First-principles data

Within r²SCAN with semicore states, an In atom (bonded to 6 O at 2.09 to 2.34 Å) in amorphous InGaZnO4 (cooled at 3 K/ps) (defect-free, quenched sample 5) (remark: such values missed their lab check, which had only other elements; a learned potential made the glass; the sign means little, as η is near 1) is found to have a ¹¹⁵In quadrupolar coupling constant C_Q of 117 MHz.